Formula  Case  Method  Remark  Oxygen-17 quadrupolar coupling C_Q [MHz]  Quadrupolar asymmetry
amorphous In-Ga oxide (In:Ga = 1:2)  O atom (bonded to 1 In and 2 Ga at 1.82 to 2.12 Å) (the higher in coupling of 2 such), defect-free, quenched sample 6  DFT (r2SCAN)  such values missed their lab check; a learned potential made the glass  5.19  0.28